Computed values

Q: What does PBE0 give for Hf7SiO16 (#1)?
A: The formation energy is -3.47 eV per atom.

Task: estimate the r²SCAN result for Hf4BN3 (#123).
Answer: formation energy -1.63 eV per atom

Q: What does r²SCAN+U give for usovite-type Ba2CaCuV2F14?
A: The formation energy is -3.51 eV per atom.

Q: What does optB86b-vdW give for LiSb4Te7 (#164)?
A: The formation energy is -0.21 eV per atom.

Q: What does r²SCAN give for CsBaNbS4 (P21/m)?
A: The formation energy is -1.71 eV per atom.

Q: What does r²SCAN give for HfTa3C2 (#164)?
A: The formation energy is -0.64 eV per atom.

Task: estimate the r²SCAN result for Bi2IrO6 (#136).
Answer: formation energy -1.01 eV per atom

In the lab, Na2CrO4 (Cmcm) shows a formation enthalpy of -319.8 kcal/mol (298 K).
Task: estimate the r²SCAN result for Na2CrO4 (Cmcm).
Answer: formation energy -2.08 eV per atom